First-principles data

* pre-reactive complex of the abstraction RhCl3 + GeH3 → RhCl2 + GeH3Cl in the gas phase, spin multiplicity 2: ωB97X-D3(BJ) Rh-Cl internuclear distance for the bond broken in going from reactants to products 2.16 Å, Mayer bond index of the Rh-Cl bond that the reaction cleaves 1.10, d(Ge–Cl) for the bond formed by the reaction 3.06 Å, Mayer bond order of the Ge–Cl bond formed in the reaction 0.04